Simulation summary

compound; system; method; remark; result
a-Al₂O₃ with an areal fluorine density of 7.2×10¹⁴ cm⁻²; reaction AlH* + F* + SiH4(g) → AlH2* + SiH3F(g) at a top Al atom (originally bonded to 2 O and 2 F), periodic surface cell, 1.11 nm² in area; r²SCAN+rVV10; "not checked against measurements; a state may be metastable; one patch of a glass that a learned potential made; the surface is metastable, as it has a lower form"; reaction energy for uptake of the ligand 1.07 eV
a-InGaZnO (In:Ga:Zn = 2:1:2); "O atom (neighbours Zn at 2.00 Å (which has 4 O), Zn at 2.03 Å (4 O), In at 2.08 Å (4 O), In at 2.20 Å (5 O); 2.93 Å from the defect) at an O vacancy (charge 0; the missing O was bonded to 2 In and 2 Zn; nearest metals Zn at 1.8 Å, In at 1.9 Å, Zn at 2.2 Å, In at 2.5 Å and In at 2.9 Å), broadening = 1 eV, energy calibrated to expt. ZnO peak"; LAK with a full core hole on r²SCAN geometries; "such values missed their lab check; a learned potential made the glass; it may ionize in a larger cell"; "X-ray absorption onset E_onset at the O K edge (0.25 Mb criterion) 531.81 eV; centre of gravity of the oxygen K-edge X-ray absorption spectrum over 528–548 eV 538.55 eV; position of the 1st of 5 absorption peaks at the O K edge 533.2 eV; O K-edge photoabsorption peak location (no. 2 of 5) 535.8 eV; energy of the 3rd of 5 absorption maxima at the oxygen K edge 539.7 eV; location of the 4th of 5 maxima in the O K-edge absorption cross-section 543.0 eV"
Q³ α-cristobalite SiO₂(101) surface (4.9 SiOH nm⁻²); "band of the Si-O stretch of OH bonded to Si (mixed with the motion of the slab's own bonds; bend of OH bonded to Si; 3 modes per cell) at the reacting site after the step Hf-O-H* + HfCl4 → Hf-O-HfCl3* + HCl (earlier: HfCl4 binds at O-H and loses Cl as HCl, then H2O replaces the grafted group's Cl with OH, releasing HCl (three times)), computational cell 1.6 nm² in area"; rev-vdW-DF2; the product may have lower forms; mean length of the bonds involved in the stretch 1.632 Å
c-elemental silicon; C on a lattice site next to Zn on a lattice site (C(Si)–Zn(Si)), charge -1, Cs but nearly C3v symmetry, local vibrational mode: the highest of 3; DFT (r2SCAN); -; "kinetic energy distribution (KED) fraction for the C atom in the defect 0.81; fraction of the mode's kinetic energy on a Si atom 1.94 Å from the defect's C atom (largest fraction among 3 such atoms) 0.12; fraction of the mode's kinetic energy on a Si atom 1.94 Å from the defect's C atom (2nd largest fraction among 3 such atoms) 0.04; kinetic energy fraction of the mode localised on the 3rd largest contributor of the 3 Si neighbours at 1.94 Å from the defect C 0.03; displacement angle θ relative to ⟨111⟩ (defect C) 19 deg"
CH₃O adsorbed on PtSi(011) with Si termination (axes b < a < c); slab area 1.58 × 10⁻¹⁴ cm² per cell; RPBE//rev-vdW-DF2; not checked against measurements; "ΔE_f per adsorbate at θ = 0.6 nm⁻² (ref. CH₄(g), H₂O(g), H₂(g)) 0.09 eV; ΔE_f per adsorbate at θ = 2.5 nm⁻² (ref. CH₄(g), H₂O(g), H₂(g)) 0.08 eV; ΔE_f per adsorbate at θ = 3.8 nm⁻² (ref. CH₄(g), H₂O(g), H₂(g)) 0.09 eV; ΔE_f per adsorbate at θ = 5.1 nm⁻² (ref. CH₄(g), H₂O(g), H₂(g)) 0.09 eV"
gas-phase dissociative electron attachment e⁻ + TiEtCl2 → TiCl2 + C2H5⁻; -; ωB97M-V//ωB97X-D3(BJ); not checked against measurements; thermodynamic threshold energy at 0 K 2.55 eV
gaseous Cu(O2CH)⁻; doublet, rearranged, anion of: (formato)copper; ωB97X-D3(BJ); -; "Hirshfeld atomic charge of Cu -0.29 e; Hirshfeld spin population ρ_spin(Cu) 0.94"
amorphous In-Zn-O with In:Zn = 1:3; "Zn atom (bonded to 4 O; 3.09 Å from the defect) at an O vacancy holding one H (charge -1; as H on metal; the missing O was bonded to 1 In and 3 Zn; nearest metals In at 1.4 Å, Zn at 1.8 Å, Zn at 2.1 Å, Zn at 2.7 Å and Zn at 3.3 Å)"; HSE06 on r²SCAN geometries; "such values missed their lab check; a learned potential made the glass; it may ionize in a larger cell; metals trap two of the electrons, and in HSE06 such forms are almost never as stable as charge +1"; C_Q (e²qQ/h) of ⁶⁷Zn -27.1 MHz
Mo(CO)₃* → Mo(CO)₂* + CO* on the Mo/N-terminated β-Mo₂N(001) surface; -; harmonic transition-state theory on rev-vdW-DF2; "this method missed its lab check on barriers; the saddle has no imaginary mode on a rigid slab"; "log10(k_1/s⁻¹), forward step, T = 200 °C 10.1; log10(k_1/s⁻¹), forward step, T = 300 °C 10.6; log10(k_1/s⁻¹), forward step, T = 400 °C 10.9"
one K atom on free-standing monolayer 1H-WSe2 with one Se vacancy in the upper face; -; rev-vdW-DF2 on r²SCAN+rVV10 geometries; not checked against measurements; "top-to-bottom penetration barrier (E_b) from the as-landed adsorbed state 8.28 eV; permeation barrier through the sheet from the lower side, relative to the adsorption site where the atom lands 7.75 eV"
a-InGaZnO (In:Ga:Zn = 4:2:3); "O atom (bonded to 1 In, 1 Ga and 2 Zn; to 1 Ga and 2 Zn without the defect; 2.69 Å from the defect) at interstitial H (charge -1; as a hydroxyl; nearest metals Zn at 2.3 Å, Ga at 2.3 Å, Zn at 2.6 Å, Zn at 2.7 Å and In at 2.7 Å)"; LAK on r²SCAN geometries; "such values missed their lab check; a learned potential made the glass; metals trap two of the electrons, and in HSE06 such forms are almost never as stable as charge +1"; ¹⁷O quadrupolar coupling constant C_Q 2.32 MHz
hafnon (hafnium(IV) silicate); P in an interstitial position (Pᵢ); DFT (r2SCAN); -; "Bader charge of the P atom in charge state +5 3.89 e; Bader charge of the P atom in charge state +3 2.29 e; Bader charge of the P atom in charge state +1 0.95 e; Bader charge of the P atom in charge state -1 -0.58 e; Bader charge of the P atom in charge state -3 -1.67 e; Bader charge of the P atom in charge state -5 -1.90 e"
InGaZnO₄ with an amorphous structure; In atom (bonded to 5 O at 2.07 to 2.21 Å), defect-free quenched configuration #1; LAK on r²SCAN geometries; "such values missed their lab check, which had only other elements; a learned potential made the glass; the sign means little, as η is near 1"; indium-115 quadrupolar coupling C_Q -164 MHz
rhombohedral-stacked MoSe₂ bilayer in the AbA BcB configuration; at 8 GPa vertical pressure, sites listed from the bottom up, capitals for anions; HSE06 on r²SCAN+rVV10 geometries; not checked against measurements; theoretical band-gap energy 1.05 eV
the aqueous cleavage of the Si-Si bond of SiH(SiH3)(OH)-SiH3 (a cluster model of silicon) by water; 3 further explicit waters, in pure water, an alternative to the lowest path found, direct path with no adduct; LC-ωPBE-D3(BJ)/SMD//B3LYP-D4; this method missed its lab check; Gibbs energy of activation at 25 °C taken as the largest increase from the reactants or any preceding minimum 118.4 kJ mol⁻¹
a-InGaZnO (In:Ga:Zn = 1:3:2); "O atom (bonded to 2 In and 2 Zn; 3.28 Å from the defect) at interstitial H (charge +1; as a hydroxyl; nearest metals Zn at 2.4 Å, Zn at 2.5 Å, In at 2.6 Å, Zn at 2.7 Å and Zn at 3.0 Å)"; HSE06 on r²SCAN geometries; "such values missed their lab check; a learned potential made the glass"; ¹⁷O quadrupolar coupling constant C_Q 3.20 MHz
zinc-blende gallium(III) antimonide; C replacing Sb (C(Sb)), optimal growth conditions for doping, C at 0 eV and Sb at -0.42 eV on a chemical-potential scale where the pure elements are 0; r²SCAN+rVV10 with HSE06 band edges; "an unsure finite-size correction; the defect may not keep this charge in a larger cell; not checked against measurements"; defect formation energy of the -2 charge state for E_F at the valence band edge 3.84 eV
TiO₂ in the rutile structure with Zr occupying 3 of the Ti sites in 8 formula units; one special quasirandom structure, stress-free, monoclinic Cm, axes of the ideal rutile cell ordered a ≤ b; PBEsol on r²SCAN+rVV10 geometries; this method missed its lab check; "aa component of the electronic dielectric tensor 6.15; bb component of the electronic dielectric tensor 6.11; c-axis electronic dielectric constant 7.22"
adsorbed SiI₂OCH(CH₂N(CH₃)₂)(CH₃) on the Ni/Si-terminated (111) surface of NiSi; -; r²SCAN+rVV10//rev-vdW-DF2; the same calculation in rev-vdW-DF2 missed its lab check; formation energy (against CH4(g), NH3(g), H2O(g), SiH4(g), HI(g) and H2(g)) 0.20 eV
[FeF₂(H₂O)₄]⁺ cation in water; high-spin octahedral, S = 5/2; ωB97M-V/SMD//B3LYP-D4 with 12 explicit outer waters; -; total charge on the outer waters from IAO population analysis 0.53 e
fivefold site of GaF₃(01-12); reaction Ga(Me2amd)* + 2 F* → Ga vacancy + GaF2(Me2amd)(g) (Me2amd = N,N'-dimethylacetamidinate) at a top Ga atom (originally bonded to 5 F), periodic surface cell, 2.01 nm² in area; HSE06-D3(BJ)//r²SCAN+rVV10; not checked against measurements; energy to desorb the etch product 4.94 eV
non-crystalline HfO₂ with an areal fluorine density of 6.7 atoms nm⁻²; reaction F* + aniline → NHPh* + HF, 1.19 nm² of surface per supercell; rev-vdW-DF2//r²SCAN+rVV10; "not checked against measurements; one patch of a glass that a learned potential made; the slab has a lower form"; "reaction energy to the adsorbed products, relative to the separated reactants 0.11 eV; ΔE_r for non-interacting reactants going to non-interacting products 1.16 eV; by-product desorption energy 1.05 eV"
a-InGaZnO (In:Ga:Zn = 1:2:1); "O atom (of a hydroxyl; neighbours Zn at 2.02 Å (which has 5 O), Zn at 2.19 Å (4 O), In at 2.21 Å (5 O); H at 0.978 Å; 0.98 Å from the defect) at interstitial H (charge +1; as a hydroxyl; nearest metals Zn at 2.3 Å, Ga at 2.5 Å, In at 2.7 Å, Zn at 2.8 Å and Ga at 3.0 Å)"; DFT (r2SCAN); "such values missed their lab check; a learned potential made the glass; includes a lasting rearrangement of the glass"; "¹⁷O quadrupolar coupling constant C_Q -5.42 MHz; quadrupolar asymmetry parameter η_Q 0.73"
Σ61 (11 1 0)[001] symmetric tilt grain boundary in bcc Mo; -; RPBE; "the same calculation in r2SCAN missed its lab check; may depend on the cell's size"; grain boundary energy 1.264 J/m²
S substituting for Mo at the tetragonal MoSi₂(110)/N-terminated TiN(111) coincidence interface; A = 0.71 nm² per solute, coincidence lattice of 4:9 surface meshes, azimuthal rotation 0.1°, TiN strained by 0.9% and 0.6%; DFT (PBEsol); "the same calculation in r2SCAN missed its lab check; an idealized interface, with no sites tried inside the TiN; the fracture surfaces are metastable; a lower, rearranged form isn't counted"; Rice-Wang change in cleavage work per impurity atom (negative when embrittling), impurity left on the MoSi₂ side of the cleaved interface -3.78 eV
Cl substituting for Ni at the metastable form of the coincidence interface of NiAl(110) with N-terminated wurtzite AlN(000-1); solute replacing Ni, d = 1.1 Å from the interface plane, solute density 1/0.93 nm⁻², coincidence cell 8:11, twist 12.4°, ε(AlN) = 3.7%, -2.7%; DFT (r2SCAN); "not checked against measurements; an idealized interface, with no sites tried inside the AlN; the clean interface may be only metastable"; impurity segregation energy with respect to a substitutional lattice site in bulk NiAl (negative if bound) -3.02 eV
4H-carborundum; Co replacing Si (Co(Si)), ground-state configuration in each charge state; HSEsol; not checked against measurements; "lowest principal value of the elastic dipole tensor for q = -2, E_F = E_VBM (positive = expansive) 4.4 eV; middle of the three eigenvalues of the elastic dipole P, charge state q = -2, Fermi level pinned at the VBM, P > 0 for expansion 4.4 eV; P_1 in the -2 charge state for E_F = E_v (elastic dipole principal values ordered P_1 ≥ P_2 ≥ P_3, positive for dilatation of the crystal) 13.0 eV"
gas-phase dissociative electron attachment e⁻ + TiF2(NMe2)2 → TiF2(NMe2) + NMe2⁻; -; B2GP-PLYP-D3(BJ)//ωB97X-D3(BJ); not checked against measurements; thermodynamic threshold energy at 0 K 2.87 eV
the gas-phase dissociative ionization e⁻ + SiMe(OH)2 → Si(OH)2⁺ + CH3 + 2 e⁻; -; PBE0-D3(BJ)//ωB97X-D3(BJ); not checked against measurements; thermodynamic threshold energy at 0 K 10.80 eV
pristine CoSi₂(111) terminated by a complete Si–Co–Si triple layer; "B atom (in BF2; bonded to 2 F, and to Co of the surface) of reacted BF3 (split into BF2 (on Co) and F (on Si)), θ = 0.91 nm⁻²"; PBEsol ΔSCF on r²SCAN+rVV10 geometries; "not checked against measurements; other products may be lower"; work-function-corrected B 1s binding energy shift vs. B with 3 bonded F neighbours in BF₃ vapour (Φ of the adsorbate-free surface added) -5.99 eV
an isolated pair of neutral Cl and W atoms; lowest electronic state found, classical scattering by the repulsive part of the potential, by centre-of-mass energy; scalar-relativistic r²SCAN; not checked against measurements; "momentum transfer cross-section σ_mt at a collision energy of 100 eV 4.13 Å²; momentum transfer cross-section σ_mt at a collision energy of 300 eV 2.56 Å²; momentum transfer cross-section σ_mt at a collision energy of 1000 eV 1.37 Å²; momentum transfer cross-section σ_mt at a collision energy of 3000 eV 0.705 Å²"
AlH3(N(CH3)3) adsorbed on Al-terminated θ-CuAl2(001); -; RPBE//rev-vdW-DF2; the same calculation in rev-vdW-DF2 missed its lab check on binding energies; "harmonic free energy of adsorption at 10 Pa and 200 °C 0.33 eV; harmonic free energy of adsorption at 10 Pa and 300 °C 0.60 eV; harmonic free energy of adsorption at 10 Pa and 400 °C 0.88 eV"